DFT results

| Compound | Space group | Case | Method | Remark | Result |
|---|---|---|---|---|---|
| hcp Ru | P63/mmc | Rh on Ru's site | RPBE | the same calculation in PBEsol missed its lab check | relaxation volume 0.2 Å³; slope of the formation energy with tensile biaxial strain in the (001) plane -4 meV/%; slope of the formation energy with tensile strain under uniaxial stress along [100] -1 meV/% |
| 4H-carborundum | P6₃mc | Oᵢ, 4H polytype, charge -1, spin 1/2, about Cs symmetry, nucleus: C with 4 Si at 1.82 to 1.88 Å, 1.88 Å from the atom with the most spin | HSE06 | this charge is never the stable one; probably depends on the cell's size; rough, as it's sensitive to the k-mesh | principal ¹³C hyperfine value (smallest in size) 25.2 MHz; principal ¹³C hyperfine value (middle in size) 25.4 MHz; principal ¹³C hyperfine value (largest in size) 30.9 MHz; core-polarization part of the isotropic ¹³C hyperfine coupling -0.68 MHz |
| Pt in place of one Si atom 0.6 Å below the Si-terminated hexagonal MoSi2(10-11) surface | - | - | rev-vdW-DF2 | this method missed its lab check on pure metals | substitution energy (Pt taken from solid Pt, Si returned to solid Si) 0.34 eV; segregation energy (from the like site 4.5 Å deep, negative if this site is favored) -0.92 eV |
| an isolated pair of neutral Ni and Au atoms | - | lowest electronic state found, relative to the separate atoms | scalar-relativistic LDA | not checked against measurements | interaction energy (1.4 Å apart) 22.87 eV; interaction energy (1.5 Å apart) 12.94 eV; interaction energy (1.6 Å apart) 6.566 eV; interaction energy (1.8 Å apart) -0.051 eV; interaction energy (2 Å apart) -2.504 eV; interaction energy (2.2 Å apart) -3.174 eV |
| hexagonal La2O3 | P-3m1 | vacancy of La, net spin 1 μB at charge -2 and 0 μB at charge -3 | r²SCAN | one charge is never the lowest (negative U); such barriers missed their lab check, and real ones can be far lower | classical capture barrier from the configuration-coordinate curves (electron capture at charge -2) 0.86 eV |
| H-covered Si₀.₅Ge₀.₅(100)(2×1) (two H per dimer, one on each atom) | - | recoil ejection of H from the surface, outermost H atom with 1 H-Ge bond to the surface, recoil along the outward surface normal, 1.22 nm² cell, 0 K | r2SCAN molecular dynamics | not checked against measurements | threshold recoil energy 3.24 eV; ratio of the threshold recoil energy to the frozen-atom removal energy 1.02 |
| gaseous Ta(NEt)Br3 | - | name: tribromo(ethylimido)tantalum | binary-encounter-Bethe (BEB) theory on Hartree-Fock orbitals with an ωB97M-V threshold | not checked against measurements; Hartree-Fock's electronic state may differ from DFT's | total electron-impact ionization cross section at 10 eV 0.115 Å²; total electron-impact ionization cross section at 12 eV 0.788 Å²; total electron-impact ionization cross section at 15 eV 3.63 Å²; total electron-impact ionization cross section at 20 eV 9.20 Å²; total electron-impact ionization cross section at 30 eV 16.3 Å²; total electron-impact ionization cross section at 50 eV 21.6 Å² |
| ZrO₂ in the tetragonal P42/nmc structure with Sr replacing 3.12% of the cations, charge-balanced by vacancies on 1.56% of the O sites | - | epitaxially strained to the (111) plane of the polar phase at +3% biaxial strain, in its own lowest-energy orientation, single Zr₃₁SrO₆₃ SQS | r2SCAN+rVV10 | the tetragonal cell is distorted, and is tetragonal only on average | volume per cation site 34.95 Å³; mean in-plane stress (positive if tensile) 3.9 GPa |
| PtPb₄ | P4/nbm | structure optimized with r2SCAN | r²SCAN | - | mean Fermi velocity 7.40 ×10⁵ m/s |
| gas-phase ion-pair formation e⁻ + HfH(iPr)3 → Hf(iPr)3⁺ (rearranged) + H⁻ + e⁻ | - | - | r2SCAN-D4//ωB97X-D3(BJ) | not checked against measurements | thermochemical threshold energy at 0 K 7.69 eV |
| gas-phase reaction Mo(NMe2)4 + HF → MoF(NMe2)3 + HNMe2 | - | - | transition-state theory on ωB97M-V | not checked against measurements; the reactants first form a complex; a lower saddle may have been missed; the barrier from the reactants' complex may be much higher; at the collision or kT/h limit | log10 of the rate per molecule in s⁻¹ under 100 Pa of the co-reactant (200 °C) 6.9 |
| clean Al(110) surface after uptake of 13.3 H atoms/nm² | - | removal of one surface atom as AlH(g), lateral cell area of 0.90 nm² | RPBE//r2SCAN+rVV10 | not checked against measurements; a rebuilt layer, which a real surface needn't reach; an upper bound | removal energy (at the easiest site found, with any ligands taken from the surface) 2.63 eV |
| BC adspecies on the Si-terminated (011) surface of PtSi (cell axes b < a < c) | - | - | RPBE//rev-vdW-DF2 | the same calculation in rev-vdW-DF2 missed its lab check; the surface itself rearranges | formation energy (against BH3(g), CH4(g) and H2(g)) 2.85 eV |
| β-trisilicon tetranitride | - | Rhᵢ, spin-polarized, total moment 0 μB at charge state -1 and 1 μB at charge state -2 | DD-r2SCAN + one-dimensional multiphonon theory with HSE06 coupling | one charge is never the lowest (negative U); such values missed their lab check badly, and real capture can be far faster | direct multiphonon capture cross-section at 300 K (electron capture at charge -1) 7e-18 cm² |
| atomic Cl adsorbed on bare TiC(100) | - | coverage 0.82 per nm² | r2SCAN+rVV10 | - | deformation energy of the surface 0.49 eV; interaction energy of the deformed adsorbate and surface -3.22 eV; nonlocal dispersion term of the adsorption energy -0.12 eV; zero-point energy change on adsorption 0.03 eV; highest harmonic wavenumber of the adsorbate 343 cm-1 |
| electron-impact ion-pair formation from gas-phase MnOCl₂ giving MnCl₂⁺ and O⁻ | - | - | B2GP-PLYP-D3(BJ)//ωB97X-D3(BJ) | not checked against measurements; spin-contaminated | thermochemical threshold energy at 0 K 11.18 eV |
| Zn-Si co-doped wurtzite AlN with 16.7% Zn and 16.7% Si on the cation sites | - | (0001) film, -2% epitaxial strain, one Al₃₂Zn₈Si₈N₄₈ SQS supercell | LDA | the same calculation in r2SCAN+rVV10 missed its lab check | optical permittivity perpendicular to c 4.72; optical permittivity along c 5.01 |
| TiSi₂ (titanium disilicide) | Cmcm | [100](010) slip, cut between adjacent atomic planes with a spacing of 1.58 Å, lattice constants ordered as a < c < b | RPBE on r2SCAN geometries | not checked against measurements; the true top may lie between two points | unstable stacking fault energy (relaxed only along the normal) 1905 mJ/m² |
| clean Co(0001) | - | Cl atom (in Cl2Si; bonded to Si; one of 2 alike) of reacted SiH2Cl2 (split into Cl2Si (on Co) and 2 × H (on Co)), θ = 1.19 nm⁻² | r2SCAN ΔSCF on r2SCAN+rVV10 geometries | not checked against measurements; other products may be lower | core-level Cl 2p3/2 binding-energy shift (relative to Cl bonded to Si in gaseous SiH2Cl2, after adding the adsorbate-free surface's work function) -2.42 eV; initial-state part of the Cl 2p3/2 shift (relative to Cl bonded to Si in gaseous SiH2Cl2, after adding the adsorbate-free surface's work function) 0.20 eV; final-state (screening) part of the Cl 2p3/2 shift (relative to Cl bonded to Si in gaseous SiH2Cl2, after adding the adsorbate-free surface's work function) -2.62 eV |
| MoO₂(NH₂)Br* → MoO₂(NH₂)* + Br* on the Mo/N-terminated β-Mo₂N(001) surface | - | - | rev-vdW-DF2 | - | Mo-Br distance in the transition state (breaking bond) 3.44 Å; magnitude of the transition state's imaginary frequency (rigid slab) 47 cm-1; net Bader charge on the adsorbate in the transition state -1.49 e; zero-point correction to the forward barrier -0.01 eV |
| Mo substituting for Al at the Σ3 (111)[1-10] symmetric tilt grain boundary in RuAl with the CsCl structure | - | one segregated atom for every 0.62 nm² of boundary | r²SCAN | not checked against measurements; the fracture surfaces are metastable | Rice-Wang change in the work of separation per solute atom (negative if embrittling) (solute at its most stable site on either fracture surface) -0.46 eV; change in the work of separation per area (solute at its most stable site on either fracture surface) -0.12 J/m²; free-surface segregation energy from a substitutional site in bulk RuAl (negative if bound) (solute at its most stable site on either fracture surface) 0.06 eV |
| phosphosilicate glass with one P to eight Si (modelled as Si32P4O74) | - | reaction Si-O + HCl → Si-Cl + H-O of one molecule with one Si-O bond, at one 1.63 Å bond picked for a low transition state, with the attacked Si bonded to 4 O, and the leaving O to 2 Si at an angle of 137° to the bond | r2SCAN on r2SCAN+rVV10 geometries | not checked against measurements; the glass is a bond-switching model | energy of the molecule beside the bond before it reacts (relative to the free gas and the empty glass) -0.17 eV |
| CH₂CH* dissociation to C₂H₂* + H* on the RhAl(110) surface exposing both Al and Rh | - | - | r2SCAN+rVV10//rev-vdW-DF2 | the same calculation in rev-vdW-DF2 missed its lab check | activation barrier from the adsorbed reactant 0.70 eV |
| wurtzite gallium mononitride | P6₃mc | Feᵢ, lowest-energy structure on the migration pathway | r²SCAN | not checked against measurements | relaxation volume (charge +2, Fermi level at the valence band top) 14.8 Å³; relaxation volume (charge +2, Fermi level at the conduction band bottom) 26.3 Å³ |